Calculations on the product adduct in the gas-phase ligand-exchange reaction of MoF5 with AlI3 to give MoF4I and AlFI2 (multiplicity = 2) with ωB97X-D3(BJ) yield a Al-F distance (bond that the reaction forms) of 1.65 Å and a Al-F Mayer bond order (bond that the reaction forms) of 1.14.

Calculations on the vapor-phase conversion of AlF3 to Al(CH3C(O)O)F2 by protonolysis with CH3C(O)OH (byproduct HF) with ωB97X-D3(BJ) yield a Al-F distance (reacting bond in the first reactant) of 1.64 Å, a Al-F Mayer bond order (reacting bond in the first reactant) of 1.15, a Hirshfeld charge on the Al in the first reactant of 0.86 e, a H-O distance (reacting bond in the second reactant) of 0.97 Å and a H-O Mayer bond order (reacting bond in the second reactant) of 0.95.

Calculations on the reactant-side complex (gas-phase ligand exchange, WH3(O)F + AlH3 → WH4(O) + AlH2F) (spin singlet) with ωB97X-V yield a Al-F distance (bond that the reaction forms) of 3.93 Å and a Al-F Mayer bond order (bond that the reaction forms) of 0.00.